Computed values

Task: estimate the PBEsol result for MgSnO3 (Cmcm) (remark: without LO-TO splitting).
Answer: highest optical phonon frequency at Γ 660 cm^-1

Q: What does PBEsol give for Pb₄SiGe₅ (Cm) (using the Sn₄SiGe₅ cell parameters) (remark: without LO-TO splitting)?
A: The highest optical phonon frequency at Γ is 376 cm^-1.

Task: estimate the LDA result for Sb₂Se₂Te (R3m) (-2% strain applied along the [0001] axis) (remark: without LO-TO splitting).
Answer: highest optical phonon frequency at Γ 189 cm^-1

Q: What does r2SCAN give for MgTiRuIr (F4̄3m) ((111) biaxial strain, ε = +2%) (remark: without LO-TO splitting)?
A: The highest optical phonon frequency at Γ is 354 cm^-1.

Q: What does HSE06 give for B₄N₂AsP (Pm) (at a pressure of 4.5 GPa) (remark: without LO-TO splitting)?
A: The highest optical phonon frequency at Γ is 1066 cm^-1.

Q: What does r2SCAN give for WGe (P2₁3) (-1.5% strain applied along the [111] axis) (remark: without LO-TO splitting)?
A: The highest optical phonon frequency at Γ is 304 cm^-1.

Task: estimate the PBEsol result for SrYAl4 (I-4m2) (remark: without LO-TO splitting).
Answer: highest optical phonon frequency at Γ 402 cm^-1

Task: estimate the PBEsol result for BaInAl₂Ge (Imm2) (remark: without LO-TO splitting).
Answer: highest optical phonon frequency at Γ 302 cm^-1